## SnO (stannous oxide) (Pca21), -1.5% uniaxial strain along [100]
HSE06 results
calculated VBM–CBM gap: 2.26 eV
measured: unstrained SnO (P4/nmm): band gap 0.7 eV (indirect, approximate)

## Sr3Mg2Cu2As4 (P-3m1)
WC results
calculated minimum direct band gap: 0.496 eV

## Cu2HgPbSeTe3 (Cm), on the lattice of Cu2HgGeSeTe3
HSE06 results
average DOS within approximately ±0.2 eV of the Fermi level: 0.061 states/eV per atom

## Zr5TaGe4 (P4/m), -1% biaxial strain in the (001) plane
PBEsol results
calculated VBM–CBM gap: 0.00 eV

## CsRb2RhO4 (I-4m2)
PBEsol results
heat of formation: -1.14 eV per atom

## KrF3 (P21/c)
HSE06+D3 results
calculated minimum direct band gap: 4.769 eV

## C18H10S4 (P-1), at 6 GPa
r²SCAN+D3(BJ) results
longest center-to-vertex distance in the S coordination polyhedron: 1.745 Å
ΔV/V: -21.36 %

## ZrPt2S6 (C2/m), -1% uniaxial strain along [010]
HSE06+D3 results
V/N: 20.2 Å³ per atom